HISS run on beta-silicon nitride (space group #176), antisite silicon on the nitrogen sublattice, on the N site with 3 Si neighbours at a mean 1.73 Å, net spin 0 μB at charge +1 and 1 μB at charge 0 (remark: one charge is never the lowest (negative U); such values missed their lab check) finished: emission linewidth at 0 K for electron capture by the +1 charge state = 0.51 eV, emission FWHM at 0 K for hole capture in charge state 0 = 0.44 eV
DD-r2SCAN run on baddeleyite-type hafnium oxide, substitutional rhodium on the hafnium site, net spin 1 μB at charge -2 and 0 μB at charge -3, in a metastable form at charge -2 (remark: the host also self-traps holes; such values missed their lab check) finished: emission FWHM at 0 K for hole capture in charge state -3 = 0.49 eV
HSE06 run on 4H-silicon carbide (space group #186), interstitial carbon, net spin 1 μB at charge +1 and 2 μB at charge 0 (remark: the spin is unsure; such values missed their lab check) finished: emission linewidth at 0 K for electron capture by the +1 charge state = 0.45 eV, emission FWHM at 0 K for hole capture in charge state 0 = 0.42 eV